compound; symmetry; method; result
HgPt4Te3; No. 6; r2SCAN-L; enthalpy of formation -0.21 eV per atom
La6NpO54Ta17; No. 2; r²SCAN; "maximum local magnetic moment 1.73 Bohr magnetons; saturation magnetic polarisation Js 0.00 T; magnetic energy difference ΔE = E_other − EFM (lowest-energy other order) -2 meV per magnetic atom"